First-principles data

RaTeSe₂ [Pm] by r2SCAN+rVV10 → Ra 6d partial density of states at the Fermi level per eV per Ra atom 0.009, Te 5s partial density of states at the Fermi level per eV per Te atom 0.006, Te 5p partial density of states at the Fermi level per eV per Te atom 0.11, Se 4p partial density of states at the Fermi level per eV per Se atom 0.038